Calculated properties

With PET-OMAD-S (machine-learned potential), we obtain for the (010) surface of FeNiB2 (Pmn21) (10.4 Å film) a γ_surf of 2.68 J m⁻².